Computed values

According to r2SCAN+rVV10, AgTe<sub>2</sub>I (space group P2<sub>1</sub>/c, #14) has an atomic volume of 33.5 Å^3/atom.

At the r²SCAN level, half-Heusler YNiAs shows an atomic volume of 18.6 Å^3/atom.